Calculated properties

crystal; symmetry; system; functional; remark; result
Ba4AsBrCl4; Cm; -; optB86b-vdW; doubtful: it includes the strain energy of another functional's geometry; energy of formation -2.3 eV per atom
ordered Ta0.5Nb0.5S; P-31m; -; PET-OMat-S (machine-learned potential); -; volume 16 Å³ per atom
titanium monosulphide (TiS); P-6m2; sheared by +0.75% between the [1-100] and [0001] axes; r2SCAN-L; -; "density of states within about 0.2 eV of the Fermi level 0.180 states/eV per atom; mean Fermi velocity 2.227 10⁵ m/s; energy relative to the unstrained cell 0.353 meV/atom; shear stress 1.035 GPa"
Pd5Mn; Cmmm; -; optB86b-vdW; -; net moment 0.8 μB per atom
RbPtO6Cl; P312; uniaxially strained by +1% along [0001]; r2SCAN0+SOC; -; computed band gap 4.4 eV
Fr4BiAsSb4; Fmm2; -; hybrid DFT (HSE06); -; volume 52 Å³ per atom
AlInSi2O7; C2; -; SevenNet-l3i5 (machine-learned potential); -; bulk modulus 165 GPa
YScInN3; I4mm; (001) plane strained biaxially by +1.6%; DFT-PBEsol; -; computed smallest direct gap 0.631 eV
ordered BCl1.5I1.5; P-6; at 0.5 gigapascals; rVV10; -; lowest optical phonon at the zone centre (negative if imaginary) 38.10 cm⁻¹
Na2HgSe2; I4/mmm; (001) plane strained biaxially by +0.8%; hybrid DFT (HSE06); -; computed smallest direct gap 2.372 eV
CsCl-type CoSi; Pm-3m; +1% uniaxial strain along [001]; PET-OMat-S (machine-learned potential); -; lowest optical phonon at the zone centre (negative if imaginary) 264.0 cm⁻¹
Li4Cl3Br; Pm-3m; -; DSH+SOC; -; computed smallest direct gap 8.919 eV
SrMg2S3; P-3m1; -; optB88-vdW; -; computed smallest direct gap 3.009 eV
HgZn2SSe2; P3m1; -; PET-MAD-S 1.6 (machine-learned potential); -; "elastic constant C44 21.41 GPa; Poisson's ratio (Hill average) 0.325; longitudinal speed of sound in a polycrystal 3.833 km/s; transverse speed of sound in a polycrystal 1.953 km/s; elastic Debye temperature 226.7 K"
ordered Cs1.5Rb0.5CuP; Pm; -; DD-r2SCANH; -; computed smallest direct gap 2.018 eV
LaGaAl; P63/mmc; -; DFT-PBEsol; without LO-TO splitting; top optical phonon 333 cm⁻¹